Calculated properties

Compound & System & Functional & Remark & Result \\
\hline
amorphous InGaZnO$_{4}$ & O atom (neighbours Ga at 1.85 Å (which has 4 O), Zn at 1.94 Å (4 O), Zn at 1.98 Å (4 O); 2.39 Å from the defect) at interstitial H (charge 0; as H on metal; nearest metals Zn at 2.0 Å, Ga at 2.3 Å, Ga at 2.5 Å, Zn at 2.6 Å and Zn at 2.7 Å) & HSE06 on r2SCAN geometries & a learned potential made the glass; the structure isn't a minimum in HSE06; this form is never the stable one in HSE06 & net s spin on the atom (in its PAW sphere) 0.003 electrons; net p spin on the atom (in its PAW sphere) 0.046 electrons \\
amorphous In-Zn oxide (In:Zn = 1:2) & In atom (neighbours O at 2.13, 2.14, 2.16, 2.24, 2.28 and 2.29 Å; nearest metal Zn at 3.02 Å; 4.77 Å from the defect) at interstitial H (charge 0; as H on metal; nearest metals Zn at 1.7 Å, Zn at 1.8 Å, Zn at 2.5 Å, Zn at 3.1 Å and In at 3.3 Å) & HSE06 on r2SCAN geometries & a learned potential made the glass; the structure isn't a minimum in HSE06; this form is never the stable one in HSE06 & net s spin on the atom (in its PAW sphere) -0.002 electrons; net p spin on the atom (in its PAW sphere) -0.001 electrons; net d spin on the atom (in its PAW sphere) 0.002 electrons \\
amorphous In-Ga-Zn-O (In:Ga:Zn = 1:1:4) & Zn atom (neighbours O at 1.97, 1.99, 2.00 and 2.02 Å; nearest metal Zn at 2.80 Å; 4.6 Å from the defect) at an O vacancy (charge +1; the missing O was bonded to 1 Ga and 2 Zn; nearest metals Ga at 1.7 Å, Zn at 1.9 Å, Zn at 2.8 Å, Ga at 3.3 Å and Zn at 3.4 Å) & HSE06 on r2SCAN geometries & a learned potential made the glass; this form is never the stable one in HSE06 & net s spin on the atom (in its PAW sphere) 0.001 electrons; net p spin on the atom (in its PAW sphere) 0.001 electrons; net d spin on the atom (in its PAW sphere) 0.000 electrons \\
amorphous In-Ga-Zn-O (In:Ga:Zn = 1:1:2) & In atom (neighbours O at 2.12, 2.15, 2.17, 2.22, 2.39 and 2.54 Å; nearest metal Zn at 2.87 Å; 4.62 Å from the defect) at an O vacancy (charge +1; the missing O was bonded to 1 In and 2 Zn; nearest metals Zn at 2.0 Å, Zn at 2.3 Å, In at 2.3 Å, Ga at 3.3 Å and Ga at 3.5 Å) & LAK on r2SCAN geometries & a learned potential made the glass; it may ionize in a larger cell; this form is never the stable one in HSE06 & net s spin on the atom (in its PAW sphere) 0.006 electrons; net p spin on the atom (in its PAW sphere) 0.001 electrons; net d spin on the atom (in its PAW sphere) 0.000 electrons \\
a-Ga-Zn-O (cation ratio Ga:Zn = 1:5) & O atom (neighbours Ga at 1.84 Å (which has 3 O), Zn at 1.95 Å (4 O), Zn at 1.96 Å (4 O); 2.88 Å from the defect) at an O vacancy (charge +1; the missing O was bonded to 1 Ga and 2 Zn; nearest metals Ga at 1.8 Å, Zn at 2.0 Å, Zn at 2.7 Å, Zn at 2.8 Å and Zn at 2.8 Å) & LAK on r2SCAN geometries & a learned potential made the glass; this form is never the stable one in HSE06 & net s spin on the atom (in its PAW sphere) 0.005 electrons; net p spin on the atom (in its PAW sphere) 0.067 electrons \\
a-Ga-Zn-O (cation ratio Ga:Zn = 1:2) & Zn atom (neighbours O at 1.96, 2.08 and 2.08 Å; nearest metal Zn at 2.75 Å; 1.72 Å from the defect) with the most spin in its sphere at an O vacancy (charge +1; the missing O was bonded to 1 Ga and 2 Zn; nearest metals Zn at 1.7 Å, Ga at 1.9 Å, Zn at 2.5 Å, Zn at 3.4 Å and Zn at 3.4 Å) & HSE06 on r2SCAN geometries & a learned potential made the glass; this form is never the stable one in HSE06 & net s spin on the atom (in its PAW sphere) 0.078 electrons; net p spin on the atom (in its PAW sphere) 0.057 electrons; net d spin on the atom (in its PAW sphere) -0.003 electrons \\
amorphous In-Ga-Zn-O (In:Ga:Zn = 1:3:6) & H atom (neighbours Ga at 1.77 Å (which has 3 O), Zn at 1.86 Å (3 O), Zn at 2.02 Å (3 O); nearest O at 2.70 and 2.73 Å) at an O vacancy holding one H (charge 0; as H on metal; the missing O was bonded to 1 Ga and 3 Zn; nearest metals Ga at 1.8 Å, Zn at 1.9 Å, Zn at 2.2 Å, Zn at 2.7 Å and Zn at 3.3 Å) & HSE06 on r2SCAN geometries & a learned potential made the glass; this form is never the stable one in HSE06 & net s spin on the atom (in its PAW sphere) 0.001 electrons \\
amorphous In-Ga oxide (In:Ga = 1:5) & O atom (neighbours Ga at 1.81 Å (which has 3 O), In at 2.09 Å (6 O), In at 2.20 Å (6 O); 3.06 Å from the defect) at an O vacancy (charge +1; the missing O was bonded to 1 In and 2 Ga; nearest metals Ga at 1.6 Å, Ga at 1.7 Å, In at 2.6 Å, Ga at 3.3 Å and In at 3.7 Å) & HSE06 on r2SCAN geometries & a learned potential made the glass; this form is never the stable one in HSE06 & net s spin on the atom (in its PAW sphere) 0.003 electrons; net p spin on the atom (in its PAW sphere) 0.043 electrons \\
a-Ga-Zn-O (cation ratio Ga:Zn = 1:1) & Zn atom (neighbours O at 1.91, 1.94, 1.98 and 2.00 Å; nearest metal Zn at 2.92 Å; 4.99 Å from the defect) at an O vacancy (charge +1; the missing O was bonded to 2 Ga and 1 Zn; nearest metals Ga at 1.8 Å, Zn at 2.2 Å, Ga at 2.9 Å, Zn at 2.9 Å and Ga at 3.2 Å) & r2SCAN meta-GGA & a learned potential made the glass; this form is never the stable one in HSE06 & net s spin on the atom (in its PAW sphere) 0.003 electrons; net p spin on the atom (in its PAW sphere) 0.003 electrons; net d spin on the atom (in its PAW sphere) 0.004 electrons \\
a-Ga-Zn-O (cation ratio Ga:Zn = 2:1) & Zn atom (neighbours O at 1.94, 1.95 and 2.00 Å; nearest metal Ga at 2.94 Å; 2.58 Å from the defect) at an O vacancy (charge +1; the missing O was bonded to 2 Ga and 2 Zn; nearest metals Ga at 2.2 Å, Ga at 2.3 Å, Zn at 2.4 Å, Zn at 2.6 Å and Ga at 3.5 Å) & LAK on r2SCAN geometries & a learned potential made the glass; this form is never the stable one in HSE06 & net s spin on the atom (in its PAW sphere) 0.016 electrons; net p spin on the atom (in its PAW sphere) 0.022 electrons; net d spin on the atom (in its PAW sphere) 0.015 electrons \\
amorphous In-Ga oxide (In:Ga = 1:2) & O atom (neighbours Ga at 1.84 Å (which has 3 O), Ga at 1.88 Å (4 O), Ga at 2.01 Å (5 O); 3.0 Å from the defect) at an O vacancy (charge +1; the missing O was bonded to 3 Ga; nearest metals Ga at 2.0 Å, Ga at 2.1 Å, Ga at 2.4 Å, Ga at 2.8 Å and Ga at 3.3 Å) & LAK on r2SCAN geometries & a learned potential made the glass; this form is never the stable one in HSE06 & net s spin on the atom (in its PAW sphere) 0.005 electrons; net p spin on the atom (in its PAW sphere) 0.042 electrons \\
amorphous In-Ga-Zn-O (In:Ga:Zn = 1:4:1) & Ga atom (neighbours O at 1.93, 1.96, 1.98 and 2.04 Å; nearest metal Ga at 2.81 Å; 1.82 Å from the defect) with the most spin in its sphere at an O vacancy (charge +1; the missing O was bonded to 1 In, 2 Ga and 1 Zn; nearest metals Ga at 1.8 Å, In at 2.3 Å, Zn at 2.7 Å, Ga at 2.8 Å and Zn at 3.2 Å) & HSE06 on r2SCAN geometries & a learned potential made the glass; this form is never the stable one in HSE06 & net s spin on the atom (in its PAW sphere) 0.095 electrons; net p spin on the atom (in its PAW sphere) 0.088 electrons; net d spin on the atom (in its PAW sphere) 0.013 electrons \\
amorphous Ga2O3 & O atom (neighbours Ga at 1.85 Å (which has 4 O), Ga at 1.96 Å (4 O), Ga at 2.07 Å (5 O); 2.6 Å from the defect) at an O vacancy (charge +1; the missing O was bonded to 3 Ga; nearest metals Ga at 1.7 Å, Ga at 2.3 Å, Ga at 3.1 Å, Ga at 3.3 Å and Ga at 3.6 Å) & r2SCAN meta-GGA & a learned potential made the glass; this form is never the stable one in HSE06 & net s spin on the atom (in its PAW sphere) 0.006 electrons; net p spin on the atom (in its PAW sphere) 0.044 electrons \\
a-In-Zn-O (cation ratio In:Zn = 1:3) & H atom (neighbours Zn at 1.63 Å (which has 3 O), Zn at 1.70 Å (3 O); nearest O at 2.42 and 2.44 Å) at interstitial H (charge 0; as H on metal; nearest metals Zn at 1.6 Å, Zn at 1.7 Å, Zn at 2.8 Å, In at 2.9 Å and Zn at 3.4 Å) & HSE06 on r2SCAN geometries & a learned potential made the glass; the structure isn't a minimum in HSE06; this form is never the stable one in HSE06 & net s spin on the atom (in its PAW sphere) 0.112 electrons \\
a-In-Ga-O (cation ratio In:Ga = 3:1) & In atom (neighbours O at 2.07, 2.07, 2.16, 2.29 and 2.29 Å; nearest metal Ga at 3.01 Å; 2.13 Å from the defect) at an O vacancy (charge +1; the missing O was bonded to 2 In and 1 Ga; nearest metals Ga at 1.8 Å, In at 2.1 Å, In at 2.7 Å, In at 2.9 Å and In at 3.7 Å) & r2SCAN meta-GGA & a learned potential made the glass; this form is never the stable one in HSE06 & net s spin on the atom (in its PAW sphere) 0.011 electrons; net p spin on the atom (in its PAW sphere) 0.016 electrons; net d spin on the atom (in its PAW sphere) 0.013 electrons \\
amorphous In-Ga-Zn-O (In:Ga:Zn = 1:3:2) & O atom (neighbours Ga at 1.83 Å (which has 3 O), Zn at 1.88 Å (5 O), In at 2.25 Å (6 O); 2.89 Å from the defect) at an O vacancy (charge +1; the missing O was bonded to 2 Ga and 1 Zn; nearest metals Ga at 1.7 Å, Ga at 1.7 Å, Zn at 2.6 Å, Ga at 3.3 Å and Zn at 3.5 Å) & LAK on r2SCAN geometries & a learned potential made the glass; this form is never the stable one in HSE06 & net s spin on the atom (in its PAW sphere) 0.004 electrons; net p spin on the atom (in its PAW sphere) 0.051 electrons \\
amorphous In-Ga-Zn oxide (In:Ga:Zn = 3:1:2) & In atom (neighbours O at 2.08, 2.14, 2.16, 2.18 and 2.25 Å; nearest metal In at 3.27 Å; 4.51 Å from the defect) at an O vacancy (charge +1; the missing O was bonded to 2 In and 1 Ga; nearest metals In at 1.9 Å, In at 2.1 Å, Ga at 2.3 Å, In at 3.3 Å and In at 3.7 Å) & HSE06 on r2SCAN geometries & a learned potential made the glass; it may ionize in a larger cell; this form is never the stable one in HSE06 & net s spin on the atom (in its PAW sphere) 0.004 electrons; net p spin on the atom (in its PAW sphere) 0.002 electrons; net d spin on the atom (in its PAW sphere) 0.001 electrons \\
amorphous In-Ga-Zn oxide (In:Ga:Zn = 4:1:1) & H atom (neighbours Zn at 1.74 Å (which has 4 O), In at 2.08 Å (5 O), In at 2.09 Å (5 O); nearest O at 2.58 and 2.72 Å) at an O vacancy holding one H (charge 0; as H on metal; the missing O was bonded to 3 In and 1 Zn; nearest metals Zn at 1.6 Å, In at 2.1 Å, In at 2.2 Å, In at 3.6 Å and In at 3.6 Å) & LAK on r2SCAN geometries & a learned potential made the glass; this form is never the stable one in HSE06 & net s spin on the atom (in its PAW sphere) 0.002 electrons \\
amorphous In-Ga-Zn-O (In:Ga:Zn = 1:2:1) & Ga atom (neighbours O at 1.81, 1.85, 1.90 and 1.92 Å; nearest metal Ga at 2.73 Å; 4.51 Å from the defect) at an O vacancy (charge +1; the missing O was bonded to 1 In and 2 Ga; nearest metals In at 1.7 Å, Ga at 2.0 Å, Ga at 2.0 Å, Ga at 3.6 Å and Ga at 3.8 Å) & LAK on r2SCAN geometries & a learned potential made the glass; this form is never the stable one in HSE06 & net s spin on the atom (in its PAW sphere) 0.002 electrons; net p spin on the atom (in its PAW sphere) 0.002 electrons; net d spin on the atom (in its PAW sphere) 0.001 electrons \\
a-Ga-Zn-O (cation ratio Ga:Zn = 5:1) & O atom (neighbours Ga at 1.81 Å (which has 4 O), Zn at 1.90 Å (4 O), Zn at 1.97 Å (5 O); 2.46 Å from the defect) at an O vacancy holding two H (charge +1; as unbonded H and H on metal; the missing O was bonded to 3 Ga; nearest metals Ga at 1.7 Å, Ga at 2.1 Å, Ga at 2.5 Å, Ga at 3.0 Å and Ga at 3.4 Å) & r2SCAN meta-GGA & a learned potential made the glass; this form is never the stable one in HSE06 & net s spin on the atom (in its PAW sphere) 0.003 electrons; net p spin on the atom (in its PAW sphere) 0.053 electrons \\
a-In-Zn-O (cation ratio In:Zn = 1:5) & In atom (neighbours O at 2.13, 2.14, 2.15, 2.16 and 2.18 Å; nearest metal Zn at 2.92 Å; 4.47 Å from the defect) at interstitial H (charge 0; as H on metal; nearest metals Zn at 1.8 Å, In at 2.0 Å, Zn at 2.8 Å, Zn at 2.9 Å and Zn at 3.0 Å) & LAK on r2SCAN geometries & a learned potential made the glass; the structure isn't a minimum in HSE06; this form is never the stable one in HSE06 & net s spin on the atom (in its PAW sphere) -0.001 electrons; net p spin on the atom (in its PAW sphere) 0.000 electrons; net d spin on the atom (in its PAW sphere) 0.001 electrons \\
amorphous In-Ga-Zn-O (In:Ga:Zn = 3:1:1) & In atom (neighbours O at 2.07, 2.11, 2.13, 2.16 and 2.22 Å; nearest metal In at 3.25 Å; 3.79 Å from the defect) at an O vacancy (charge +1; the missing O was bonded to 1 In and 3 Zn; nearest metals In at 2.1 Å, Zn at 2.2 Å, Zn at 2.5 Å, Zn at 2.7 Å and Zn at 3.3 Å) & r2SCAN meta-GGA & a learned potential made the glass; it may ionize in a larger cell; this form is never the stable one in HSE06 & net s spin on the atom (in its PAW sphere) 0.006 electrons; net p spin on the atom (in its PAW sphere) 0.001 electrons; net d spin on the atom (in its PAW sphere) 0.000 electrons \\
amorphous In-Zn oxide (In:Zn = 2:1) & In atom (neighbours O at 2.05, 2.13, 2.18, 2.19 and 2.19 Å; nearest metal In at 3.03 Å; 2.13 Å from the defect) at an O vacancy (charge +1; the missing O was bonded to 3 In; nearest metals In at 2.0 Å, In at 2.1 Å, In at 2.9 Å, In at 3.2 Å and In at 3.7 Å) & HSE06 on r2SCAN geometries & a learned potential made the glass; it may ionize in a larger cell; this form is never the stable one in HSE06 & net s spin on the atom (in its PAW sphere) 0.014 electrons; net p spin on the atom (in its PAW sphere) 0.005 electrons; net d spin on the atom (in its PAW sphere) 0.002 electrons \\
amorphous In-Ga-Zn-O (In:Ga:Zn = 3:2:1) & O atom (neighbours In at 2.06 Å (which has 4 O), In at 2.15 Å (4 O), In at 2.24 Å (6 O); 3.65 Å from the defect) at an O vacancy holding one H (charge 0; as H on metal; the missing O was bonded to 1 In, 2 Ga and 1 Zn; nearest metals In at 1.8 Å, Ga at 2.0 Å, Zn at 2.2 Å, Ga at 2.5 Å and Ga at 3.5 Å) & r2SCAN meta-GGA & a learned potential made the glass; it may ionize in a larger cell; this form is never the stable one in HSE06 & net s spin on the atom (in its PAW sphere) 0.005 electrons; net p spin on the atom (in its PAW sphere) 0.052 electrons \\
a-In-Zn-O (cation ratio In:Zn = 1:1) & Zn atom (neighbours O at 1.97, 1.99, 2.13 and 2.17 Å; H at 1.76 Å; nearest metal Zn at 2.92 Å; 1.76 Å from the defect) at interstitial H (charge 0; as H on metal; nearest metals Zn at 1.7 Å, Zn at 1.8 Å, In at 3.0 Å, In at 3.1 Å and Zn at 3.2 Å) & LAK on r2SCAN geometries & a learned potential made the glass; the structure isn't a minimum in HSE06; this form is never the stable one in HSE06 & net s spin on the atom (in its PAW sphere) -0.005 electrons; net p spin on the atom (in its PAW sphere) 0.024 electrons; net d spin on the atom (in its PAW sphere) 0.052 electrons \\
amorphous In-Ga oxide (In:Ga = 1:1) & O atom (neighbours Ga at 2.00 Å (which has 4 O), Ga at 2.12 Å (5 O), In at 2.21 Å (5 O), In at 2.32 Å (6 O); 2.07 Å from the defect) at an O vacancy (charge +1; the missing O was bonded to 3 In and 1 Ga; nearest metals Ga at 2.1 Å, In at 2.1 Å, In at 2.3 Å, In at 2.5 Å and Ga at 3.3 Å) & HSE06 on r2SCAN geometries & a learned potential made the glass; this form is never the stable one in HSE06 & net s spin on the atom (in its PAW sphere) 0.008 electrons; net p spin on the atom (in its PAW sphere) 0.038 electrons \\
amorphous In-Ga-Zn-O (In:Ga:Zn = 2:1:1) & H atom (neighbours In at 1.86 Å (which has 4 O); nearest O at 2.43 and 2.69 Å) with the most spin in its sphere at interstitial H (charge 0; as H on metal; nearest metals In at 1.9 Å, Ga at 2.5 Å, In at 3.0 Å, Zn at 3.2 Å and In at 3.3 Å) & r2SCAN meta-GGA & a learned potential made the glass; the structure isn't a minimum in HSE06; this form is never the stable one in HSE06 & net s spin on the atom (in its PAW sphere) 0.173 electrons \\